1. amorphous SiO2 with a surface OH concentration of 4.1 × 10¹⁴ cm⁻², etch step (*O)SiF3 + CH3F(g) → *OCH3 + SiF4(g) (CH3F breaking the last Si-O back bond; once the site has reacted with 2 HF), reacting Si initially has nearest neighbors F at 1.56, 1.57 and 1.57 Å and O at 1.60 Å and loses its bond to the one at 1.60 Å, 1.45 nm² cell: r2SCAN+rVV10 (remark: one patch of a glass that a learned potential made; one site of one small amorphous model; the surface is metastable, as it has a lower form) Si-F distance at the transition state (a bond that the reaction forms) 1.71 Å, O-C distance at the transition state (a bond that the reaction forms) 2.23 Å, F-C distance at the transition state (a bond that the reaction breaks) 2.11 Å, Si-O distance at the transition state (a bond that the reaction breaks) 1.68 Å, lower bound on the transition state's imaginary frequency 464 cm-1